At the RPBE on rescaled r²SCAN geometries level, a freestanding 1.19 nm (101) film of MoSi2 (I4/mmm) (12 atomic layers, Si termination top and bottom, bulk-truncated d_12(Si–Mo) = 0.99 Å, ordered O adatoms (7.4 nm⁻²) on the top face only) (remark: not checked against measurements) shows an adsorption energy per O atom (against ½ O2, negative if bound, without zero-point energy) of -2.88 eV.
According to RPBE on rescaled r²SCAN geometries, a freestanding 3.07 nm (111) film of Al3Sc (Pm-3m) (thickness: 13 atomic layers, adsorbate: O (ordered, top side only), coverage: 3.5 atoms/nm²) (remark: not checked against measurements) has an adsorption energy per O atom (against ½ O2, negative if bound, without zero-point energy) of -4.21 eV.